We ran r2SCAN+rVV10 on the (10-1) surface of K3NaSn2S6 (space group C2/m) and found that its ionization potential is 5.02 eV.
We ran r2SCAN on hexagonal LaPt (space group P63/mmc, #194) and found that its formation energy is -1.22 eV/atom. In the lab, LaPt (Cmcm) shows a formation enthalpy of -199 kJ/mol, or -1.03 eV/atom (298 K, high temperature calorimetry).
When rhombohedral Li2CaZr2N4 (space group R-3m, #166) is calculated with r2SCAN, the density is 4.69 g/cm³, the energy above competing phases is 0 meV/atom and the cohesive energy is 5.49 eV/atom.
When KAlTe2 (space group I-42d) is calculated with r2SCAN+rVV10, the calculated band gap is 2.67 eV.
We ran r2SCAN+U+rVV10 on CsCu5O3 (space group P-3m1) and found that its magnetic moment is 0.00 μB/atom.
We ran r2SCAN on tetragonal V4WSi3 (space group I4/mcm, #140) and found that its magnetic moment is 0.00 μB/atom.
When hexagonal Ta2CuAl3 (space group P63/mmc, #194) is calculated with r2SCAN, the magnetic moment is 0.00 μB/atom.
When hexagonal Sc5AgPb3 (space group P63/mcm, #193) is calculated with r2SCAN, the formation energy is -0.53 eV/atom.
We ran r2SCAN+rVV10 on monoclinic Li4ZnGe2TeSe6 (space group Cc, #9) and found that its density is 4.15 g/cm³, its energy above competing phases is 11 meV/atom and its cohesive energy is 3.35 eV/atom.
We ran r2SCAN+rVV10 on rhombohedral (S12)(CO2) (space group R-3m, #166) and found that its bulk modulus is 11 GPa.
When monoclinic Ag2HgGeTeS3 (space group Cm, #8) is calculated with HSE06, the calculated least direct gap is 0.88 eV and the calculated band gap with spin-orbit coupling is 0.80 eV.
We ran r2SCAN on cubic Li3IrH6 (space group Im-3m, #229) and found that its magnetic moment is 0.00 μB/atom.